Simulation summary

Within rSCAN, N substituting for C (next to 1 Nb and 3 Si) in NbSi2C3 in P3m1 (1 in 12) (remark: doubtful: it includes the strain energy of another functional's geometry) is found to have an energy of substitution of -1.65 eV. I_Se in antifluorite Li2Se (1 out of 16) was studied in DFT-PBE, where its energy of substitution equals 2.29 eV. Cd substituting for Al in PtCuAl4 in I422 (1 in 16) was studied in RPBE (remark: doubtful: it includes the strain energy of another functional's geometry), where its energy of substitution equals 0.69 eV. Within rev-vdW-DF2, Sb substituting for S (site 1 of 2) in Pt3S2Se4 in P3m1 (1 in 8) is found to have an energy of substitution of 0.23 eV.